With r²SCAN+rVV10, we obtain for one CH4 molecule in amorphous SiO2 containing one OH for every six silicon atoms (simulated as Si36O75H6) (at the TS, bottleneck of one cell, ring = 12 Si + 12 O, d(bottleneck center–nearest atom) = 2.35 Å in the unperturbed host, guest–host d_min = 2.11 Å for H···O) (remark: the glass is a bond-switching model) a net Bader charge on the molecule of 0.00 e, a max. bond length (molecule) of 1.089 angstrom, a largest shift in position of a host atom of 0.97 angstrom and a strain energy E_strain of the host glass of 0.40 eV.
With LDA, we obtain for antipolar orthorhombic (Pbca) HfO2 with Y on 12.5% of the cation sites and Ta on 12.5% of the cation sites (stress-free, one quasi-random Hf24Y4Ta4O64 cell) (remark: not checked against measurements) a computed band-gap energy (counting any defect levels) of 3.47 eV.
Calculations on the gas-phase reaction TeCl → Te + Cl with a collision-limit estimate on ωB97M-V//PBE0-D3(BJ) (remark: not checked against measurements; spin-orbit coupling is treated only roughly) yield an upper-limit estimate of log10(k∞ / s⁻¹) at T = 200 °C of -14.1, an upper-limit estimate of log10(k∞ / s⁻¹) at T = 300 °C of -9.1 and an upper-limit estimate of log10(k∞ / s⁻¹) at T = 400 °C of -5.5.
Calculations on a single ruthenium adatom on Co(0001) whose surface layer is a quarter Ni with RPBE (remark: the same calculation in r2SCAN+rVV10 missed its lab check on metal adatoms; the added element's arrangement is assumed) yield an adatom adsorption energy, E_ads = E(slab+atom) − E(slab) − E(atom) of -4.124 eV.
With CCSD(T)//ωB97X-D3(BJ), we obtain for the gas-phase dissociative ionization e⁻ + AlEt2 → AlEt + C2H5⁺ + 2 e⁻ (remark: not checked against measurements) a 0 K thermochemical threshold energy of 9.72 eV.
Calculations on the SiI + F⁺ + 2e⁻ channel in the electron ionization of gas-phase SiFI with PBE0-D3(BJ)//ωB97X-D3(BJ) (remark: not checked against measurements) yield a 0 K thermochemical threshold energy of 23.36 eV.
Calculations on the reaction P (adatom) + Si (top layer) → P (top layer) + Si (adatom) (incorporation of an adatom) on biaxially strained (+1.5%) clean Si(001)-(2×1) (surface cell area 2.44 nm²) with rev-vdW-DF2//r²SCAN+rVV10 (remark: not checked against measurements) yield a reaction energy for incorporation (negative = exothermic) of -0.31 eV.
With HSE06 on r²SCAN geometries, we obtain for an O atom (bonded to 3 In and 1 Zn; 3.02 Å from the defect) at interstitial H (charge +1; as a hydroxyl; nearest metals Zn at 2.3 Å, Ga at 2.4 Å, Zn at 2.8 Å, In at 3.0 Å and Ga at 3.1 Å) in amorphous InGaZnO4 (remark: such values missed their lab check; a learned potential made the glass; the structure isn't a minimum in HSE06; includes a lasting rearrangement of the glass) a ¹⁷O NMR quadrupolar coupling parameter C_Q of -2.44 MHz.
Calculations on an O atom (bonded to 2 In and 2 Zn; 2.70 Å from the defect) at interstitial H (charge +1; as a hydroxyl; nearest metals Zn at 2.5 Å, Zn at 2.6 Å, In at 2.6 Å, In at 2.6 Å and In at 2.8 Å) in a-InGaZnO (In:Ga:Zn = 5:1:6) with LAK on r²SCAN geometries (remark: such values missed their lab check; a learned potential made the glass) yield a ¹⁷O NMR quadrupolar coupling parameter C_Q of 2.11 MHz.
With PBE0-D3(BJ), we obtain for the gas-phase reaction Cu(hfac)2(NHMe2) → Cu(hfac)2 + HNMe2 (hfac: hexafluoroacetylacetonato) (remark: this method missed its lab check) a bond dissociation enthalpy at 298 K of 78.4 kJ mol⁻¹ and a molar reaction entropy Δ_rS_m at 298 K and 1 bar of 158 J/(mol K).
With B2GP-PLYP-D3(BJ)//ωB97X-D3(BJ), we obtain for the gas-phase dissociative electron attachment e⁻ + SeOBr → SeO + Br⁻ (remark: not checked against measurements) a 0 K thermochemical threshold energy of -1.55 eV.
Calculations on gaseous CaBr⁺ (singlet, cation of: calcium monobromide) with ωB97X-D3(BJ) yield an interatomic distance d(Ca-Br) of 2.456 angstrom.